Calculated properties

SnTa2MoS6 (P6322), start: r²SCAN by G₀W₀@r²SCAN => minimum direct G0W0 band gap (r2SCAN starting point) 1.04 eV, energy of the minimum direct gap above E_g in r²SCAN-based G₀W₀ 0.11 eV
lead dioxide (Pnma) by DFT-r2SCAN => theoretical density 9.93 g/cm3, E_hull (compound itself excluded from the hull) 65 meV atom⁻¹, E_coh 3.73 eV per atom, DOS at the Fermi level 0.01 per eV per atom [experiment: PbO2 (P42/mnm): density = 9640 kg/m³ (298 K), cohesive energy = 970.7 kJ/mol (298 K)]
Cs2BeMn2Te4 (Ibam) by DFT-HSE06 => computed bandgap 2.9 eV
Li3Mn2Cr3S8 (P-3m1) by r²SCAN+rVV10 => computed bandgap 0.5 eV